PBEsol gives tetragonal ordered Mg0.4Cd0.2Zn0.4Se (I-4m2) a hole conductivity effective mass (directional harmonic mean) of 0.323 mₑ, a Voigt–Reuss–Hill shear modulus of 19.09 GPa, a Young's modulus E in the Hill approximation of 51.30 GPa, an elastic stiffness c11 of 86.90 GPa and an elastic stiffness c12 of 29.54 GPa.

r²SCAN predicts that monoclinic Li2Ni2TeO6 (C2/m) (remark: not the ground state; doubtful) has a hole conductivity effective mass (directional harmonic mean) of 4.246 mₑ.

SOGGA gives tetragonal CSe2 (P4_2/mnm) (P = 1 GPa) (remark: doubtful) a hole conductivity effective mass (directional harmonic mean) of 0.757 mₑ.

N12 predicts that chalcopyrite ZnSiAs2 (ε_[001] = +2.4%, uniaxial) has a hole conductivity effective mass (directional harmonic mean) of 0.155 mₑ.

GLLB-SC gives Rb2GeClBr5 (I4mm) (+2.4% biaxial strain in the (001) plane) (remark: doubtful) a hole conductivity effective mass (directional harmonic mean) of 1.585 mₑ.

PBEsol predicts that trigonal LiCaLuF6 (lithium calcium lutetium fluoride) (P3) (+1.6% strain along [1-100], no Poisson relaxation) (remark: doubtful) has a hole conductivity effective mass (directional harmonic mean) of 9.006 mₑ.

PBEsol gives rhombohedral SrGeF6 (R-3) (remark: doubtful) a hole conductivity effective mass (directional harmonic mean) of 6.446 mₑ.

PBEsol gives ZnTlGaSe2Te2 (C2) (remark: doubtful: the gap is so narrow that the bands may be inverted) a hole conductivity effective mass (directional harmonic mean) of 0.117 mₑ.